Simulation summary

Calculations on (La,Sc):Hf0.5Zr0.5O2, tetragonal P42/nmc, 3.12% La plus 3.12% Sc cation-site substitution with compensating vacancies on 1.56% of O sites (σ = 0, single SQS configuration, Hf15Zr15LaScO63) with DFT (LDA) (remark: the same calculation in r2SCAN+rVV10 missed its lab check; the tetragonal cell is distorted, and is tetragonal only on average) yield a ΔE relative to the polar Pca2_1 phase of 14.1 meV per formula unit.
Calculations on Sc-doped, O-deficient tetragonal Hf0.5Zr0.5O2 (P42/nmc) with Sc on 6.25% of cation sites and compensating vacancies on 1.56% of O sites (σ = 0, single SQS configuration, Hf15Zr15Sc2O63) with DFT (LDA) (remark: the same calculation in r2SCAN+rVV10 missed its lab check) yield a ΔE relative to the polar Pca2_1 phase of 17.5 meV per formula unit.
Calculations on antipolar orthorhombic HfO2 (Pbca) with 3.12% of the cations replaced by Sc and 1.56% of the anions by F (σ = 0, single SQS configuration, Hf31ScO63F) with DFT-PBEsol (remark: not checked against measurements) yield a ΔE relative to the polar Pca2_1 phase of -15.6 meV per formula unit.
With DFT (LDA), we obtain for antipolar Pbca Hf0.5Zr0.5O2 co-doped with 3.12% Y and 3.12% Gd on the cation sublattice and charge-compensated by 1.56% vacancies on the O sublattice (σ = 0, single SQS configuration, Hf15Zr15YGdO63) (remark: not checked against measurements) a ΔE relative to the polar Pca2_1 phase of -11.9 meV per formula unit.
With HSE06 on r²SCAN+rVV10 geometries, we obtain for (La,Sc):HfO2, tetragonal P42/nmc, 3.12% La plus 3.12% Sc cation-site substitution with compensating vacancies on 1.56% of O sites (σ = 0, single SQS configuration, Hf30LaScO63) (remark: the same calculation in r2SCAN+rVV10 missed its lab check; the tetragonal cell is distorted, and is tetragonal only on average) a ΔE relative to the polar Pca2_1 phase of 28.1 meV per formula unit.
With HSE06 on r²SCAN+rVV10 geometries, we obtain for Lu:Hf0.5Zr0.5O2 in the antipolar Pbca phase, 6.25 cation% Lu, with compensating V_O on 1.56% of O sites (σ = 0, single SQS configuration, Hf15Zr15Lu2O63) (remark: not checked against measurements) a ΔE relative to the polar Pca2_1 phase of -7.3 meV per formula unit.
Calculations on monoclinic (P21/c) HfO2 with Ba on 9.38% of the cation sites and compensating vacancies on 4.69% of the O sites (stress-free, one quasi-random Hf29Ba3O61 cell) with DFT-r2SCAN (remark: not checked against measurements; a more distorted form of the stress-free polar phase is lower) yield a ΔE relative to the polar Pca2_1 phase of -60.8 meV per formula unit.
With DFT-PBEsol, we obtain for Hf0.5Zr0.5O2 (Pbcn, No. 60) with Ge substituting on 3.12% of the cation sites plus uncompensated vacancies on 1.56% of the O sublattice (σ = 0, single SQS configuration, Zr16Hf15GeO63) (remark: not checked against measurements) a ΔE relative to the polar Pca2_1 phase of 93.3 meV per formula unit.
With DFT-PBEsol, we obtain for Y-doped antipolar o-Hf0.5Zr0.5O2 (Pbca), Y on 6.25% of cation sites, 1.56% compensating and 3.12% uncompensated V_O as fractions of O sites (σ = 0, single SQS configuration, Hf15Zr15Y2O61) (remark: not checked against measurements) a ΔE relative to the polar Pca2_1 phase of -10.2 meV per formula unit.
With DFT-PBEsol, we obtain for Mn-doped monoclinic Hf0.5Zr0.5O2 (P21/c) with Mn on 9.38% of cation sites and charge-compensating vacancies on 4.69% of O sites (σ = 0, single SQS configuration, Zr15Hf14Mn3O61) (remark: not checked against measurements) a ΔE relative to the polar Pca2_1 phase of -45.4 meV per formula unit.
Calculations on antipolar orthorhombic (Pbca) HfO2 with Gd on 6.25% of the cation sites and Nb on 6.25% of the cation sites (stress-free, one quasi-random Hf28Gd2Nb2O64 cell) with HSE06 on r²SCAN+rVV10 geometries (remark: not checked against measurements) yield a ΔE relative to the polar Pca2_1 phase of -11.1 meV per formula unit.
With DFT (LDA), we obtain for tetragonal Hf0.5Zr0.5O2:Sn (P42/nmc, Sn at 18.8% of cations) (σ = 0, single SQS configuration, Hf13Zr13Sn6O64) (remark: the same calculation in r2SCAN+rVV10 missed its lab check) a ΔE relative to the polar Pca2_1 phase of 32.5 meV per formula unit.
With HSE06 on r²SCAN+rVV10 geometries, we obtain for P21/c HfO2 with 6.25% of the cations replaced by Ca and 6.25% by Mo (σ = 0, single SQS configuration, Hf28Ca2Mo2O64) (remark: not checked against measurements) a ΔE relative to the polar Pca2_1 phase of -52.3 meV per formula unit.
With DFT-PBEsol, we obtain for monoclinic (P21/c) Hf0.5Zr0.5O2 with Gd on 6.25% and Sc on 6.25% of cation sites and compensating vacancies on 3.12% of O sites (σ = 0, single SQS configuration, Hf14Zr14Gd2Sc2O62) (remark: not checked against measurements; the polar phase is strongly distorted) a ΔE relative to the polar Pca2_1 phase of -32.9 meV per formula unit.
Calculations on antipolar o-ZrO2 (Pbca) with 3.12% of cation sites occupied by Al and 3.12% by Ta (σ = 0, single SQS configuration, Zr30AlTaO64) with r²SCAN+rVV10 (remark: not checked against measurements) yield a ΔE relative to the polar Pca2_1 phase of -7.8 meV per formula unit.
With DFT (LDA), we obtain for Sr-doped monoclinic HfO2 (P21/c) with Sr on 3.12% of cation sites and charge-compensating vacancies on 1.56% of O sites (σ = 0, single SQS configuration, Hf31SrO63) (remark: not checked against measurements) a ΔE relative to the polar Pca2_1 phase of -35.7 meV per formula unit.
Calculations on Te-substituted Pbca ZrO2 (antipolar orthorhombic), Te/(all cations) = 12.5% (σ = 0, single SQS configuration, Zr28Te4O64) with DFT-r2SCAN (remark: not checked against measurements) yield a ΔE relative to the polar Pca2_1 phase of 15.0 meV per formula unit.
Calculations on antipolar orthorhombic (Pbca) HfO2 with Nd on 18.8% of the cation sites and compensating vacancies on 4.69% of the O sites (stress-free, one quasi-random Hf26Nd6O61 cell) with DFT (LDA) (remark: not checked against measurements; the polar phase is strongly distorted; the antipolar phase is strongly distorted) yield a ΔE relative to the polar Pca2_1 phase of 0.6 meV per formula unit.
Calculations on (Al,Ti):HfO2, tetragonal P42/nmc, 12.5% Al plus 6.25% Ti cation-site substitution with compensating vacancies on 3.12% of O sites (σ = 0, single SQS configuration, Hf26Al4Ti2O62) with DFT-r2SCAN (remark: the same calculation in r2SCAN+rVV10 missed its lab check; the polar phase is strongly distorted; the tetragonal cell is distorted, and is tetragonal only on average) yield a ΔE relative to the polar Pca2_1 phase of -46.2 meV per formula unit.
With r²SCAN+rVV10, we obtain for antipolar o-HfO2 (Pbca) with 6.25% of cation sites occupied by Lu and 6.25% by Nb (σ = 0, single SQS configuration, Hf28Lu2Nb2O64) (remark: not checked against measurements) a ΔE relative to the polar Pca2_1 phase of -18.2 meV per formula unit.
Calculations on C-doped monoclinic ZrO2 (P21/c) with 6.25% of cation sites substituted (σ = 0, single SQS configuration, Zr30C2O64) with r²SCAN+rVV10 (remark: not checked against measurements) yield a ΔE relative to the polar Pca2_1 phase of -36.4 meV per formula unit.
With DFT-r2SCAN, we obtain for the P21/c phase of Hf0.25Zr0.75O2 (σ = 0, single SQS configuration, Zr24Hf8O64) (remark: not checked against measurements) a ΔE relative to the polar Pca2_1 phase of -52.9 meV per formula unit.
Calculations on the nonpolar orthorhombic Pbcn polymorph of HfO2 in which Sc occupies 6.25% of the metal positions and F occupies 3.12% of the anion positions (σ = 0, single SQS configuration, Hf30Sc2O62F2) with r²SCAN+rVV10 (remark: not checked against measurements) yield a ΔE relative to the polar Pca2_1 phase of 74.0 meV per formula unit.
Calculations on monoclinic (P21/c) HfO2 with Gd on 6.25% and Ti on 3.12% of cation sites and compensating vacancies on 1.56% of O sites (σ = 0, single SQS configuration, Hf29Gd2TiO63) with DFT-PBEsol (remark: not checked against measurements) yield a ΔE relative to the polar Pca2_1 phase of -53.2 meV per formula unit.